DFT results

Ir₄SnBi₁₂ (space group Im-3, no. 204) | r2SCAN+rVV10 | average Bader volume per Ir atom 23.0 Å3 | average Bader volume per Sn atom 29.4 Å3 | average Bader volume per Bi atom 28.3 Å3